Calculated properties

Mg3ZnS4 (Cmmm)
functional: PBEsol+D3
volume per atom: 16.7 Å³/atom

Sr<sub>2</sub>AgAuO<sub>4</sub> (#12)
functional: LDA
softest optical mode frequency at q = 0 (negative if unstable): 61.42 1/cm

V<sub>2</sub>Cu<sub>3</sub>Pd<sub>3</sub> (#21)
functional: optB86b-vdW
remark: not the ground state
D(E) averaged from about 0.4 eV below to about 0.4 eV above E<sub>F</sub>: 0.963 states/eV per atom
spin polarization near the Fermi level: 38.61 %
max. atomic spin moment m<sub>s</sub>: 0.897 μB

Sr2Li2MgO2Se2 (I4/mmm)
functional: r2SCAN
effective mass of electrons: 0.43 m0